First-principles data

Crystal & Symmetry & System & Functional & Remark & Total magnetic moment per atom [μB per atom] \\
\hline
Pu2Pd2In & P4/mbm & - & LDA & not the ground state & 2.15 \\
Fe-Pt compound FePt$_3$ & P6$_3$/mmc & (10-11) surface, 9.7 Å film & PBEsol & - & 1.02 \\
Pt-Ni-Ag compound Pt$_4$NiAg & P4/mmm & (110) surface, 5.8 Å film & PBEsol & - & 0.19 \\
chromium aluminum selenide (CrAlSe$_3$) & P2$_1$/m & 2D sheet, 2 layers & TASK & - & 0.60 \\
SrNi2F6 & P-31m & (11-20) surface, 10.4 Å film & HSE06 & - & 0.44 \\
Co-Pd-Ni compound Co$_3$PdNi & Cmcm & - & PBEsol & - & 1.21 \\
Sc2CrF8 & C2/m & (110) surface, 15.3 Å film & HSE06 & - & 0.36 \\
NiCo$_3$SiGe & Pmn2$_1$ & (100) surface, 5.5 Å film & SOGGA & - & 0.41 \\
Mo-Co-Ni compound MoCo$_2$Ni & I-4m2 & (100) surface, 7.1 Å film & PBEsol & - & 0.39 \\
CoAu5In4 & Cm & (010) surface, 6.6 Å film & r²SCAN & - & 0.18 \\
MnAuGa2 & Pmma & - & HSE06 & - & 0.85 \\
Tl2MnSnTe4 & I-42m & (100) surface, 8.4 Å film & HISS & not the ground state & 0.62 \\
zirconium nitride (Zr$_4$N) & - & (110)-oriented film, about 11 Å thick, with Ti for the outermost Zr & r²SCAN & - & 0.36 \\
NpN & Fm-3m & (001) surface, 4.8 Å film & LDA & - & 1.88 \\
Ti-Cu-Ag compound TiCu$_2$Ag$_6$ & Immm & - & HSEsol & doubtful: the run may have ended in a false, metastable or unconverged electronic or spin state & 0.21 \\
Eu-Hg compound EuHg$_3$ & - & (0001)-oriented film, about 8 Å thick & WC & not the ground state & 1.82 \\
Zr-Co-Pt compound ZrCoPt$_2$ & - & (100)-oriented film, about 8 Å thick ({110} on the underlying tetragonal axes), with Fe for the outermost Co & PBEsol & - & 0.45 \\
triiron aluminide (Fe$_3$Al) & I4/mmm & (100) surface, 10.0 Å film & PBEsol & - & 1.56 \\
Sc-Co-Ga compound Sc$_4$Co$_3$Ga & P4/mmm & - & rMS-RPBEl & - & 0.15 \\
Pt-Pd-Ni compound Pt$_2$PdNi$_3$ & P3m1 & (11-20) surface, 5.3 Å film & HSE06 & - & 0.70 \\
Fe-Ga-Al compound Fe$_3$GaAl$_2$ & P4/mmm & - & PBEsol & - & 0.33 \\
copper manganese telluride (Cu$_4$MnTe$_4$) & I-42m & - & r²SCAN & - & 0.41 \\
Cs2RbMnO4 & Imm2 & (100) surface, 15.7 Å film & r2SCAN+rVV10 & - & 0.25 \\
nickel vanadium selenide (NiV$_2$Se$_4$) & - & (010)-oriented film, about 8 Å thick, with Te for the outermost Se & optPBE-vdW & - & 0.18 \\